reaction 6 Al(CH3)3(g) + 1/2 [ScCl3]2(g) → Al3Sc(s) + 3 AlCl(g) + 18 CH3(g) by rev-vdW-DF2 (remark: this method missed its lab check, putting depositions too far uphill) → electronic reaction energy 36.79 eV, reaction free energy with each gas at 1 bar (200 °C) 25.99 eV, reaction free energy with each gas at 1 bar (300 °C) 24.08 eV, reaction free energy with each gas at 1 bar (400 °C) 22.19 eV
the reaction 39 NiSi(s) + Ni(iPr-amd)2(g) → 20 Ni2Si(s) + Si3N4(s) + 16 SiC(s) + 17 H2(g), iPr-amd: N,N'-diisopropylacetamidinate by rev-vdW-DF2 (remark: this method missed its lab check, putting depositions too far uphill) → electronic reaction energy -6.09 eV, reaction free energy with each gas at 1 bar (200 °C) -18.01 eV, reaction free energy with each gas at 1 bar (300 °C) -19.75 eV, reaction free energy with each gas at 1 bar (400 °C) -21.46 eV
MoBr4/Al(CH3)3 process for Mo, MoBr4(g) + 2 Al(CH3)3(g) → Mo(s) + 2 Al(CH3)Br2(g) + 2 C2H6(g) by RPBE//rev-vdW-DF2 (remark: this method missed its lab check, putting depositions too far uphill) → electronic reaction energy -4.37 eV, reaction free energy with each gas at 1 bar (200 °C) -4.39 eV, reaction free energy with each gas at 1 bar (300 °C) -4.42 eV, reaction free energy with each gas at 1 bar (400 °C) -4.45 eV
reaction 3 Rh(acac)(CO)2(g) + 2 Si2H6(g) → Rh3Si4(s) + 3 CH3CCH(g) + 3 CH2CO(g) + 6 CO(g) + 9/2 H2(g) + 3 H2O(g), acac: acetylacetonate by rev-vdW-DF2 (remark: this method missed its lab check, putting depositions too far uphill) → electronic reaction energy 7.54 eV, reaction free energy with each gas at 1 bar (200 °C) -3.22 eV, reaction free energy with each gas at 1 bar (300 °C) -5.26 eV, reaction free energy with each gas at 1 bar (400 °C) -7.29 eV
the reaction 5 MoO2Br2(g) + 4 Si2Cl6(g) + 17 H2(g) → Mo5Si3(s) + 5 SiBr2Cl2(g) + 14 HCl(g) + 10 H2O(g) by rev-vdW-DF2 (remark: this method missed its lab check, putting depositions too far uphill) → electronic reaction energy 3.17 eV, reaction free energy with each gas at 1 bar (200 °C) 2.00 eV, reaction free energy with each gas at 1 bar (300 °C) 1.40 eV, reaction free energy with each gas at 1 bar (400 °C) 0.85 eV
the reaction 16/3 Al3Sc(s) + Sc(Me-amd)3(g) → 4 Al4C3(s) + 1/3 ScH2(s) + 6 ScN(s) + 79/6 H2(g), Me-amd: N,N'-dimethylacetamidinate by RPBE//rev-vdW-DF2 (remark: this method missed its lab check, putting depositions too far uphill) → electronic reaction energy -6.69 eV, reaction free energy with each gas at 1 bar (200 °C) -15.34 eV, reaction free energy with each gas at 1 bar (300 °C) -16.46 eV, reaction free energy with each gas at 1 bar (400 °C) -17.62 eV
reaction TiF4(g) + 3 SiCl4(g) + 6 H2(g) → TiSi2(s) + SiF4(g) + 12 HCl(g) by r2SCAN+rVV10//rev-vdW-DF2 (remark: this method missed its lab check, putting depositions too far uphill) → electronic reaction energy 8.34 eV, reaction free energy with each gas at 1 bar (200 °C) 6.12 eV, reaction free energy with each gas at 1 bar (300 °C) 5.65 eV, reaction free energy with each gas at 1 bar (400 °C) 5.18 eV
the reaction Ru(CH3)Cp(CO)2(g) + 14 N2O(g) → Ru(s) + 8 CO2(g) + 4 H2(g) + 14 N2(g) by RPBE//rev-vdW-DF2 (remark: this method missed its lab check, putting depositions too far uphill) → electronic reaction energy -33.66 eV, reaction free energy with each gas at 1 bar (200 °C) -42.07 eV, reaction free energy with each gas at 1 bar (300 °C) -43.56 eV, reaction free energy with each gas at 1 bar (400 °C) -45.08 eV
the reaction IrCp(CO)2(g) + 1/2 chd(g) → Ir(s) + 1/2 C6H6(g) + CpH(g) + 2 CO(g), chd: 1,3-cyclohexadiene by rev-vdW-DF2 (remark: this method missed its lab check, putting depositions too far uphill) → electronic reaction energy 1.07 eV, reaction free energy with each gas at 1 bar (200 °C) -0.42 eV, reaction free energy with each gas at 1 bar (300 °C) -0.70 eV, reaction free energy with each gas at 1 bar (400 °C) -0.98 eV
the reaction Rh(C2H4)2(acac)(g) + 3 H2O(g) → Rh(s) + 2 C2H4(g) + 5 CO(g) + 13/2 H2(g), acac: acetylacetonate by optB88-vdW//rev-vdW-DF2 (remark: this method missed its lab check, putting depositions too far uphill) → electronic reaction energy 7.95 eV, reaction free energy with each gas at 1 bar (200 °C) 0.03 eV, reaction free energy with each gas at 1 bar (300 °C) -1.28 eV, reaction free energy with each gas at 1 bar (400 °C) -2.59 eV
reaction TaBr5(g) + 2 SiCl4(g) + 13/2 H2(g) → TaSi2(s) + 5 HBr(g) + 8 HCl(g) by r2SCAN+rVV10//rev-vdW-DF2 (remark: this method missed its lab check, putting depositions too far uphill) → electronic reaction energy 8.98 eV, reaction free energy with each gas at 1 bar (200 °C) 6.25 eV, reaction free energy with each gas at 1 bar (300 °C) 5.69 eV, reaction free energy with each gas at 1 bar (400 °C) 5.14 eV
reaction Ir(CH2CHCH2)(CO)3(g) + Al(C2H5)3(g) → IrAl(s) + 5/6 CH3CHCH2(g) + 13/4 C2H4(g) + 3 CO(g) + H2(g) by optB88-vdW//rev-vdW-DF2 (remark: this method missed its lab check, putting depositions too far uphill) → electronic reaction energy 2.27 eV, reaction free energy with each gas at 1 bar (200 °C) -2.14 eV, reaction free energy with each gas at 1 bar (300 °C) -2.96 eV, reaction free energy with each gas at 1 bar (400 °C) -3.76 eV
reaction Al(CH3CH(CH2)CH3)3(g) + Ni(EtCp)2(g) → NiAl(s) + 2 cyclo[C(CHCH3)CHCHCHCH](g) + 3 CH3C(CH2)CH3(g) + 5/2 H2(g) by rev-vdW-DF2 (remark: this method missed its lab check, putting depositions too far uphill) → electronic reaction energy 2.19 eV, reaction free energy with each gas at 1 bar (200 °C) -2.37 eV, reaction free energy with each gas at 1 bar (300 °C) -3.17 eV, reaction free energy with each gas at 1 bar (400 °C) -3.98 eV
reaction 2 MoOCl4(g) + 7/2 SiH4(g) → MoSi2(s) + MoO2Cl2(g) + 3/2 SiCl4(g) + 7 H2(g) by optB88-vdW//rev-vdW-DF2 (remark: this method missed its lab check, putting depositions too far uphill) → electronic reaction energy -4.80 eV, reaction free energy with each gas at 1 bar (200 °C) -6.88 eV, reaction free energy with each gas at 1 bar (300 °C) -7.27 eV, reaction free energy with each gas at 1 bar (400 °C) -7.67 eV
reaction Ni(tmeda)Cl2(g) + 2 SiH4(g) → NiSi(s) + tmeda(g) + SiCl2(g) + 4 H2(g), tmeda: tetramethylethylenediamine by r2SCAN+rVV10//rev-vdW-DF2 (remark: this method missed its lab check, putting depositions too far uphill) → electronic reaction energy 0.35 eV, reaction free energy with each gas at 1 bar (200 °C) -1.84 eV, reaction free energy with each gas at 1 bar (300 °C) -2.23 eV, reaction free energy with each gas at 1 bar (400 °C) -2.64 eV
the reaction Rh(CH2CHCH2)3(g) + 3/2 Al(CH3)2Cl(g) → RhAl(s) + 1/2 AlCl3(g) + 3 CH3CHCH2(g) + 3/2 C2H2(g) + 3/2 H2(g) by rev-vdW-DF2 (remark: this method missed its lab check, putting depositions too far uphill) → electronic reaction energy 0.95 eV, reaction free energy with each gas at 1 bar (200 °C) -2.04 eV, reaction free energy with each gas at 1 bar (300 °C) -2.58 eV, reaction free energy with each gas at 1 bar (400 °C) -3.12 eV
reaction Ru(acac)2(CO)2(g) + 10 SiHCl3(g) → RuSi(s) + 5 SiCl4(g) + 4 SiCl2(g) + 5 C2H2(g) + 2 CO(g) + 2 H2(g) + 2 HCl(g) + 4 H2O(g), acac: acetylacetonate by RPBE//rev-vdW-DF2 (remark: this method missed its lab check, putting depositions too far uphill) → electronic reaction energy 17.77 eV, reaction free energy with each gas at 1 bar (200 °C) 7.75 eV, reaction free energy with each gas at 1 bar (300 °C) 5.83 eV, reaction free energy with each gas at 1 bar (400 °C) 3.92 eV
the reaction 13/15 Al3Ta(s) + TaI5(g) → 14/15 Ta2Al(s) + 5/3 AlI3(s) by r2SCAN+rVV10//rev-vdW-DF2 (remark: this method missed its lab check, putting depositions too far uphill) → electronic reaction energy -2.68 eV, reaction free energy with each gas at 1 bar (200 °C) -1.86 eV, reaction free energy with each gas at 1 bar (300 °C) -1.71 eV, reaction free energy with each gas at 1 bar (400 °C) -1.56 eV
reaction Cu(P(CH3)3)Cp(g) + 3 AlH3(N(CH3)3)(g) → CuAl2(s) + AlCp(g) + 3 N(CH3)3(g) + P(CH3)3(g) + 9/2 H2(g) by r2SCAN+rVV10//rev-vdW-DF2 (remark: this method missed its lab check, putting depositions too far uphill) → electronic reaction energy 0.29 eV, reaction free energy with each gas at 1 bar (200 °C) -3.12 eV, reaction free energy with each gas at 1 bar (300 °C) -3.77 eV, reaction free energy with each gas at 1 bar (400 °C) -4.43 eV
reaction 2 Ru(dmbd)(CO)3(g) + 3 SiH2I2(g) → Ru2Si3(s) + 6 C2H2(g) + 6 CO(g) + 7 H2(g) + 3 I2(g), dmbd: 2,3-dimethylbutadiene by rev-vdW-DF2 (remark: this method missed its lab check, putting depositions too far uphill) → electronic reaction energy 21.58 eV, reaction free energy with each gas at 1 bar (200 °C) 8.64 eV, reaction free energy with each gas at 1 bar (300 °C) 6.33 eV, reaction free energy with each gas at 1 bar (400 °C) 4.01 eV
reaction Co(CH2CHCH2)(CO)3(g) + SiH3CH3(g) → CoSi(s) + C2H4(g) + C2H2(g) + 3 CO(g) + 5/2 H2(g) by rev-vdW-DF2 (remark: this method missed its lab check, putting depositions too far uphill) → electronic reaction energy 4.43 eV, reaction free energy with each gas at 1 bar (200 °C) 0.44 eV, reaction free energy with each gas at 1 bar (300 °C) -0.28 eV, reaction free energy with each gas at 1 bar (400 °C) -1.00 eV
reaction 4 RuAl(s) + RuH2(PF3)4(g) → 4 AlF3(s) + Ru2P(s) + 3 RuP(s) + H2(g) by r2SCAN+rVV10//rev-vdW-DF2 (remark: this method missed its lab check, putting depositions too far uphill) → electronic reaction energy -20.15 eV, reaction free energy with each gas at 1 bar (200 °C) -19.19 eV, reaction free energy with each gas at 1 bar (300 °C) -18.98 eV, reaction free energy with each gas at 1 bar (400 °C) -18.78 eV
reaction 3 Mo(C6H6)2(g) + SiH3CH3(g) → Mo3Si(s) + 37/6 C6H6(g) + 5/2 H2(g) by optB88-vdW//rev-vdW-DF2 (remark: this method missed its lab check, putting depositions too far uphill) → electronic reaction energy -5.18 eV, reaction free energy with each gas at 1 bar (200 °C) -8.46 eV, reaction free energy with each gas at 1 bar (300 °C) -9.10 eV, reaction free energy with each gas at 1 bar (400 °C) -9.74 eV
reaction Co(iPr-dad)2(g) + 4 SiH3Cl(g) → CoSi2(s) + 8/3 CH3CCH(g) + 2 SiCl2(g) + 2 CH3CN(g) + C2H4(g) + 2 HCN(g) + 32/3 H2(g), iPr-dad: 1,4-diisopropyl-1,4-diazabutadiene by r2SCAN+rVV10//rev-vdW-DF2 (remark: this method missed its lab check, putting depositions too far uphill) → electronic reaction energy 15.46 eV, reaction free energy with each gas at 1 bar (200 °C) 2.95 eV, reaction free energy with each gas at 1 bar (300 °C) 0.75 eV, reaction free energy with each gas at 1 bar (400 °C) -1.46 eV